With PBEsol, we obtain for Ti6InBi intermetallic (Amm2) an electronic density of states near the Fermi level (within about 0.4 eV) of 1.285 states/eV per atom.

With r²SCAN, we obtain for Sr2RuGa6 intermetallic (P-3) an electronic density of states near the Fermi level (within about 0.4 eV) of 0.407 states/eV per atom.

With r²SCAN, we obtain for a two-dimensional crystal of zirconium tantalum selenide Zr3TaSe8 an electronic density of states near the Fermi level (within about 0.4 eV) of 0.308 states/eV per atom.

Calculations on Sn2Ba2S3O3 (Fmmm) with SCAN (remark: doubtful) yield an electronic density of states near the Fermi level (within about 0.4 eV) of 0.254 states/eV per atom.

Calculations on a Sn substitutional on Zr in zirconium zinc nitride Zr2ZnN (R-3m) (1 out of 14) with r2SCAN+rVV10 yield an electronic density of states near the Fermi level (within about 0.4 eV) of 0.439 states/eV per atom.

Calculations on a Ge substitutional on Ta (site 2 of 2) in 6R-TaS2 (R3m) (1 out of 8) with LDA yield an electronic density of states near the Fermi level (within about 0.4 eV) of 0.421 states/eV per atom.

With r2SCAN+SOC, we obtain for a neutral Mo-on-Ir antisite in Mo6IrCu (Pm-3) (32-atom cell) an electronic density of states near the Fermi level (within about 0.4 eV) of 0.888 states/eV per atom.

With PBEsol, we obtain for Zn substituting for Ge (9-fold site) in BaPd6Ge4 (P-6m2) (1 in 12) an electronic density of states near the Fermi level (within about 0.4 eV) of 0.412 states/eV per atom.

With r²SCAN, we obtain for a Cu substitutional on Mn in manganese platinum nickel nitride MnPtNi2N (P4/mmm) (1 out of 8) an electronic density of states near the Fermi level (within about 0.4 eV) of 0.736 states/eV per atom, a spin polarisation of the electronic states near the Fermi level of -22.62 %, a total spin moment per cell of 2.425 μ_B and a largest atomic spin magnetic moment of 3.301 μ_B.

With PBEsol, we obtain for an As substitutional on Se (next to 1 Mo and 2 Ti) in a sheet of titanium molybdenum selenide TiMoSe4 (dopant: As, 12.5%) an electronic density of states near the Fermi level (within about 0.4 eV) of 0.700 states/eV per atom.

Calculations on a Sb substitutional on Si (site 3 of 3) in calcium gold silicide Ca4Au5Si3 (Cm) (1 out of 9) with HSE06 yield an electronic density of states near the Fermi level (within about 0.4 eV) of 0.259 states/eV per atom.

With BEEF-vdW, we obtain for Nb6Mn7 intermetallic (R-3m) an electronic density of states near the Fermi level (within about 0.4 eV) of 1.352 states/eV per atom.

With r²SCAN, we obtain for a neutral Pd-on-Nb antisite defect (8-fold site) in Ta5Nb4Pd intermetallic (P4/mmm) (supercell of 40 atoms) an electronic density of states near the Fermi level (within about 0.4 eV) of 0.959 states/eV per atom.

With LDA, we obtain for Cu2NiAl3 (P4/mmm) an electronic density of states near the Fermi level (within about 0.4 eV) of 0.227 states/eV per atom.

With r²SCAN, we obtain for a neutral interstitial N atom in Pd5AuCu2 intermetallic (I4/mmm) (supercell of 32 atoms) an electronic density of states near the Fermi level (within about 0.4 eV) of 0.769 states/eV per atom.

Calculations on CaLa2CBi (P4/mmm) with SOGGA yield an electronic density of states near the Fermi level (within about 0.4 eV) of 0.555 states/eV per atom.